r2SCAN run on CdZn3S3Te [No. 156], ε_[1-100] = -1.5%, uniaxial finished: lowest optical phonon at the zone centre (negative if imaginary) = 38.84 cm⁻¹
HSE06 run on HfCuSn [P63mc] finished: lowest optical phonon at the zone centre (negative if imaginary) = 89.59 cm⁻¹
r2SCAN run on Nb5Ni [No. 65], at 15 GPa finished: lowest optical phonon at the zone centre (negative if imaginary) = 112.2 cm⁻¹
r2SCAN run on diantimony pentoxide (Sb2O5) [No. 43], +1% isotropic strain within the (001) plane finished: lowest optical phonon at the zone centre (negative if imaginary) = 86.40 cm⁻¹, mean electronic relative permittivity = 3.961, long-wavelength refractive index (mean over directions) = 1.990 [measured: unstrained Sb2O5 (C2/c): refractive index = 2 (at 589 nm)]
GFN1-xTB (tight binding) run on ordered Ge0.25Sn0.75 [No. 122] finished: lowest optical phonon at the zone centre (negative if imaginary) = 21.09 cm⁻¹
LDA run on zinc indium selenide (ZnIn2Se4) [No. 111], +2% biaxial strain parallel to (001), zero out-of-plane strain finished: lowest optical phonon at the zone centre (negative if imaginary) = 53.11 cm⁻¹
PBEsol run on SrNiH6 [No. 166] finished: lowest optical phonon at the zone centre (negative if imaginary) = 110.9 cm⁻¹, mean electronic relative permittivity = 5.772, long-wavelength refractive index (mean over directions) = 2.403, birefringence (extraordinary less ordinary index) = 0.135
r2SCAN+D3(BJ) run on NbS2 [P63/mmc], on the lattice of NbSe2 finished: lowest optical phonon at the zone centre (negative if imaginary) = 13.81 cm⁻¹
PBEsol run on PbCd3SSe3 [No. 25] finished: lowest optical phonon at the zone centre (negative if imaginary) = 12.79 cm⁻¹, mean electronic relative permittivity = 7.465, long-wavelength refractive index (mean over directions) = 2.732
SevenNet-0 (machine-learned potential) run on CaLa2InS [No. 123] finished: lowest optical phonon at the zone centre (negative if imaginary) = 33.14 cm⁻¹
LDA run on Pb4CdTe5 [No. 166] finished: lowest optical phonon at the zone centre (negative if imaginary) = 34.71 cm⁻¹
MACE-MPA-0 (machine-learned potential) run on RhPtAl2 [No. 123] finished: lowest optical phonon at the zone centre (negative if imaginary) = 71.03 cm⁻¹
HSE06 run on CdAl2Se4 [Cccm] finished: lowest optical phonon at the zone centre (negative if imaginary) = -63.07 cm⁻¹
PET-MAD-S 1.6 (machine-learned potential) run on Ba2AlVO6 [No. 225] finished: lowest optical phonon at the zone centre (negative if imaginary) = 147.9 cm⁻¹
PET-OMat-S+D3(BJ) (machine-learned potential) run on Sb2Se2Te [R3m] finished: lowest optical phonon at the zone centre (negative if imaginary) = 50.00 cm⁻¹
PBEsol run on diamond (carbon), ε_[110] = -0.5%, uniaxial finished: lowest optical phonon at the zone centre (negative if imaginary) = 1310 cm⁻¹, mean lattice thermal conductivity at 300 K = 2403 W/(m K), mean lattice thermal conductivity at 300 K with a single isotope of each element = 3306 W/(m K) [measured: unstrained C (diamond, Fd-3m): thermal conductivity = 2000 W/(m K) (type I)]
r2SCAN+D4 run on CuBC4N4 [P-43m], -1.6% biaxial strain in the (001) plane finished: lowest optical phonon at the zone centre (negative if imaginary) = 74.66 cm⁻¹, mean electronic relative permittivity = 3.151, long-wavelength refractive index (mean over directions) = 1.775, birefringence (extraordinary less ordinary index) = 0.033
rVV10 run on hafnium(IV) chloride (HfCl4) [No. 121], at the lattice parameters of TiCl4 finished: lowest optical phonon at the zone centre (negative if imaginary) = 81.94 cm⁻¹
r2SCAN+D4 run on BaCdS2O8 [No. 148], at the lattice parameters of BaMgS2O8 finished: lowest optical phonon at the zone centre (negative if imaginary) = 101.6 cm⁻¹, mean electronic relative permittivity = 2.904, long-wavelength refractive index (mean over directions) = 1.704, birefringence (extraordinary less ordinary index) = -0.020
MACE-MPA-0 (machine-learned potential) run on HfSn3Zr4P2 [No. 69] finished: lowest optical phonon at the zone centre (negative if imaginary) = -148.2 cm⁻¹
LDA run on CdHe2TiF6 [Fm-3m] finished: lowest optical phonon at the zone centre (negative if imaginary) = -37.56 cm⁻¹
PBEsol run on Hg2SnSiAs4 [No. 82], -1% isotropic strain within the (001) plane finished: lowest optical phonon at the zone centre (negative if imaginary) = 22.74 cm⁻¹
r2SCAN run on wurtzite indium(III) arsenide [No. 186], ε_[0001] = +1.6%, uniaxial finished: lowest optical phonon at the zone centre (negative if imaginary) = 43.61 cm⁻¹
LDA run on PbCu2O3 [No. 65] finished: lowest optical phonon at the zone centre (negative if imaginary) = -89.23 cm⁻¹